| compound | symmetry | method | computed band gap [eV] |
|---|---|---|---|
| rubidium hexafluorozirconate | P-3m1 | vdW-DF3-opt2 | 6.88 |